First-principles data

HSE06@PBE run on Sr2ZrSnO6 (P4/mmm) finished: calculated band gap = 5.07 eV
GGA-PBEsol run on plumbous bromide, 2D form, two layers, parallel, Br over a deeper Br finished: calculated band gap = 2.54 eV